{"compound": "VMn₆Si₁₁O₃₀", "space_group": "P1̄", "method": "r2SCAN+U", "bulk modulus [GPa]": 148}